(111) cleavage through a layer of substitutional Pd on Co sites in cobalt disilicide (#225) (fluorite lattice, Pd sheet at 2.05 per nm² = 1 per 4 2D primitive cells, neutral cell, interplanar spacing at the cut 1.53 Å, Si termination on both cleaved faces) was studied in r2SCAN (remark: not checked against measurements), where its rigid ΔW<sub>sep</sub> per Pd atom (doped minus pure crystal) equals -0.63 eV, its ideal cleavage strength (rigid separation) equals 28.8 GPa and its peak traction change Δσ<sub>max</sub>/σ<sub>max</sub>,0 relative to the pure crystal equals -6.2 %.